First-principles data

PBE predicts that ordered ScIn$_{0.5}$Ga$_{0.5}$O$_3$ (#164) (+3% uniaxial strain along [11-20]) has a volume of 12.7 A^3/atom.
rev-vdW-DF2 predicts that Pb3Si5 (P3m1) has an a of 3.807 Å, a unit cell dimension c of 16.97 Å, a ρ$_{calc}$ of 5.940 g/cm³, an average nearest-neighbor distance ⟨d$_{NN}$⟩ of 2.494 Å, a min. Si–1NN distance of 2.329 Å and a longest center-to-vertex distance in the Si coordination polyhedron of 2.345 Å.
PET-OMat-S+D3(BJ) (machine-learned potential) predicts that B20 CoSi (-1.5% biaxial strain in the (001) plane) has a minimum optical phonon frequency ω$_{min}$ at the Γ point (imaginary modes negative) of 207.5 cm⁻¹.
rVV10 gives CsCl-type MgPd (#221) (remark: without LO-TO splitting) an ω$_{max}$(Γ) of 231 cm⁻¹.
PBE gives an isolated sheet of ordered TlCl$_{0.5}$I$_{0.5}$ (+6% biaxial strain in its plane) an average nearest-neighbor distance ⟨d$_{NN}$⟩ of 3.055 Å, a thickness d from the bottommost to the topmost atom of 3.206 Å, a min. Tl–1NN distance of 2.905 Å and a longest center-to-vertex distance in the Tl coordination polyhedron of 3.638 Å.
r2SCAN gives the titanium molybdenum silicide TiMoSi (#216) an electronic density of states near the Fermi level (within about 0.2 eV) of 0.838 states/eV per atom and an average v$_F$ of 2.268 10⁵ m/s.
PET-MAD-S 1.6 (machine-learned potential) gives NaSbSe$_2$ (#13) an enthalpy of formation of -0.76 eV atom⁻¹.
PBEsol predicts that PtCuAl$_4$ intermetallic (#123) has an a of 4.189 Å, a unit cell dimension c of 5.700 Å, a ρ$_{calc}$ of 6.084 g/cm³ and an average nearest-neighbor distance ⟨d$_{NN}$⟩ of 2.523 Å.
PBEsol predicts that YSc$_3$AlInN$_6$ (#25) (-1.6% uniaxial strain along [100]) has an a of 3.143 Å, a b of 4.597 Å, a unit cell dimension c of 9.548 Å, a ρ$_{calc}$ of 5.412 g/cm³, an average nearest-neighbor distance ⟨d$_{NN}$⟩ of 2.204 Å and a min. N–1NN distance of 2.128 Å.
r2SCAN gives NiAs-type CrTe (+2% uniaxial strain along [11-20], other dimensions held) a magnetic moment of 2.00 μ_B/atom. As measured, unstrained CrTe (P63/mmc) has a saturation moment per atom of 1.2 μB (extrapolated to 0 K).
r2SCAN predicts that Fe$_2$CoNi intermetallic (#225) (at 12 GPa) has a magnetic moment of 2.12 μ_B/atom.
PBE+D3(BJ) predicts that the iron iodide FeI$_2$ (#123) (on the lattice of CuI2) has a magnetic moment of 1.15 μ_B/atom.
Stillinger-Weber (force field) predicts that an isolated sheet of MoSSe (remark: without LO-TO splitting) has an ω$_{max}$(Γ) of 490 cm⁻¹.
PBEsol predicts that In$_2$B$_2$AlP$_5$ (#160) has an enthalpy of formation of 0.02 eV atom⁻¹.
PBE predicts that Zn$_2$PI (#8) has an enthalpy of formation of -0.20 eV atom⁻¹.
PBEsol gives Ti$_3$Ag intermetallic (#221) (+2% biaxial strain in the (001) plane) an electronic density of states near the Fermi level (within about 0.2 eV) of 1.880 states/eV per atom and an average v$_F$ of 1.540 10⁵ m/s.
MACE-MPA-0+D3(BJ) (machine-learned potential) gives InScZnO4 (R3m) (remark: without LO-TO splitting) an ω$_{max}$(Γ) of 585 cm⁻¹.
MACE-MPA-0 (machine-learned potential) predicts that the tungsten molybdenum nitride W$_2$MoN$_3$ (#38) (+3% biaxial strain in the (010) plane) has an elastic strain energy of 43.32 meV per atom and a mean biaxial stress (tension positive) of 22.26 GPa.
PET-OMat-S (machine-learned potential) predicts that the tantalum niobium carbide Ta$_2$NbC$_3$ (#187) has a modulus of rigidity (Hill average) of 61.49 GPa, a Hill Young's modulus E$_H$ of 169.5 GPa and a ν$_H$ of 0.378.
TPSS predicts that the copper magnesium cadmium phosphide Cu$_3$Mg$_2$CdP$_4$ (#111) (remark: doubtful: it includes the strain energy of another functional's geometry) has an enthalpy of formation of -0.04 eV atom⁻¹.
PBEsol+U predicts that the lithium copper sulfide LiCuS (#216) (at 8 GPa) has a minimum optical phonon frequency ω$_{min}$ at the Γ point (imaginary modes negative) of 226.6 cm⁻¹ and a ⟨ε$_∞$⟩ of 6.423.
PW91 gives AuIn intermetallic (#156) an electronic density of states near the Fermi level (within about 0.2 eV) of 0.415 states/eV per atom and an average v$_F$ of 8.356 10⁵ m/s.
PBE gives TaTiCo$_6$ intermetallic (#123) (remark: doubtful) a magnetic moment of 0.54 μ_B/atom.
PBE gives SnSi$_5$Ge$_6$ (#5) a calculated energy gap of 0.44 eV.
HSEsol gives an isolated sheet of ordered CrI$_{0.5}$Br$_{2.5}$ a magnetic moment of 0.75 μ_B/atom.
PBE gives the cesium manganese phosphide CsMn$_2$P$_2$ (#139) (-0.75% biaxial strain in the (110) plane) a magnetic moment of 0.73 μ_B/atom.
HSE06@PBE gives GeSi5C6 (P3m1) a calculated lowest direct band-gap energy E$_{dir}$ of 4.123 eV.
r2SCAN gives TaVN2 (P-6) (+1.5% uniaxial strain along [1-100]) an electronic density of states near the Fermi level (within about 0.4 eV) of 0.224 states/eV per atom.
PBE predicts that the scandium lead tantalum oxide ScPb$_2$TaO$_6$ (#38) (-1% biaxial strain in the (001) plane) has an elastic strain energy of 2.232 meV per atom and a mean biaxial stress (tension positive) of -2.550 GPa.
r2SCAN gives Fe$_6$Co$_5$Ni intermetallic (#65) (-0.5% biaxial strain in the (001) plane) a longest center-to-vertex distance in the Co coordination polyhedron of 2.464 Å and a (001) out-of-plane strain of 0.638 %.
PBEsol predicts that an isolated sheet of barium bismuth telluride BaBi$_2$Te$_4$ (on the lattice of PbBi2Te4) has an electron affinity of 4.37 eV.
PBE gives SiGe (P-6m2) (+0.8% biaxial strain in the (10-10) plane) a unit cell dimension c of 13.16 Å, a ρ$_{calc}$ of 3.740 g/cm³, an average nearest-neighbor distance ⟨d$_{NN}$⟩ of 2.429 Å, a min. Si–1NN distance of 2.407 Å, a longest center-to-vertex distance in the Si coordination polyhedron of 2.458 Å and a (10-10) out-of-plane strain of -0.345 %.